Q: What does HSEsol give for NaTlTe2 [I4/mcm]?
A: The volume is 30.6 Å³ per atom.